## AlH2(acac) adsorbed on Al-terminated Ni2Al3(10-11), acac: acetylacetonate
rev-vdW-DF2 results
remark: this method missed its lab check; a bond is so stretched that an adsorbate may be little more than its pieces
adsorption energy (negative if bound): -3.02 eV
formation energy (against Al(s), CH4(g), H2O(g) and H2(g)): 1.22 eV

## Ti(NMe2)4 adsorbed on GaN(0001), with OH on three in four of the top Ga atoms and H2O on the rest, coverage 0.95 per nm², intact
r²SCAN+rVV10 results
remark: not checked against measurements; the slab has an unscreened polarization field; the surface is metastable, as it has a lower form; at best metastable, as a reacted form is lower in r2SCAN+rVV10
adsorption energy (negative if bound): -0.81 eV